DFT results

BaMnS2O8 in P321, neutral Li interstitial (Li_i), supercell of 36 atoms by DFT (r2SCAN) -> total magnetization of the cell 14.07 μB, largest local spin magnetic moment μ_spin 4.188 μB
scheelite-type hafnium germanate, Li on the Ge site (Li_Ge), 1 in every 8 substituted by AM05 -> total magnetization of the cell 3 μB, largest local spin magnetic moment μ_spin 0.403 μB
RbNbOBr4 in C2, Ba on the Rb site (Ba_Rb), 1 in every 4 substituted by MGGAC -> total magnetization of the cell 1.014 μB, largest local spin magnetic moment μ_spin 0.418 μB
Bi3O4Br in P4/mmm, Ge on the Bi site (Ge_Bi) (8-fold site), 1 in every 12 substituted by MS1 -> total magnetization of the cell 1 μB, largest local spin magnetic moment μ_spin 0.375 μB
Pb3Zr2TiO9 in Cm, Bi substituting for Zr, 1 in 6 by r2SCAN+rVV10 -> total magnetization of the cell 1 μB, largest local spin magnetic moment μ_spin 0.172 μB
NaLi2LaBi2 in C2/m, Ca on the Na site (Ca_Na), 1 in every 4 substituted by DFT (PBEsol) (remark: doubtful) -> total magnetization of the cell 0.187 μB, largest local spin magnetic moment μ_spin 0.023 μB
Li2MnI5 in Cm, neutral vacant I site (Va_I) (site 1 of 4), supercell of 32 atoms by DFT (r2SCAN) -> total magnetization of the cell 17 μB, largest local spin magnetic moment μ_spin 4.368 μB
Y2C3N6 in R-3c, Ti on the Y site (Ti_Y), 1 in every 8 substituted by DFT (r2SCAN) -> total magnetization of the cell 1 μB
orthorhombic perovskite lanthanum gallate, C on the O site (C_O) (site 1 of 2), 1 in every 24 substituted by MGGAC -> total magnetization of the cell 2.01 μB, largest local spin magnetic moment μ_spin 0.796 μB
InGa5N3As3 in P3m1, C substituting for N (site 1 of 3), 1 in 12 by hybrid DFT (HSE06) (remark: doubtful) -> total magnetization of the cell 0.500 μB, largest local spin magnetic moment μ_spin 0.069 μB
sulphur trioxide in P21/c, Nb on the S site (Nb_S), 1 in every 8 substituted by DFT (PBEsol) -> total magnetization of the cell 1 μB, largest local spin magnetic moment μ_spin 0.773 μB
L12 Pd3Sn in Pm-3m, Fe on the Pd site (Fe_Pd), 1 in every 24 substituted by vdW-DF2 (remark: doubtful: the moment doesn't fit the electron count, so bands are partly filled on this k-mesh) -> total magnetization of the cell 2.666 μB, largest local spin magnetic moment μ_spin 2.839 μB
TiMo3C2N2 in P3m1, neutral vacant Mo site (Va_Mo) (site 1 of 3), supercell of 32 atoms by HLE17 (remark: doubtful) -> total magnetization of the cell 6.05 μB
NaLiBa2H6 in P4/mmm, neutral Ba antisite on the Li site (Ba_Li), supercell of 40 atoms by DFT-LDA (remark: doubtful) -> total magnetization of the cell 0.023 μB, largest local spin magnetic moment μ_spin 0.001 μB
Cd2HgZn3S6 in P3m1, neutral Cd vacancy (site 1 of 2), 36-atom cell by r2SCAN+D4 (remark: doubtful) -> total magnetization of the cell 0.221 μB, largest local spin magnetic moment μ_spin 0.166 μB
H4MnO2Br2 in C2/m, neutral Mn interstitial, 36-atom cell by optB88-vdW (remark: not the ground state) -> total magnetization of the cell 25 μB, largest local spin magnetic moment μ_spin 4.496 μB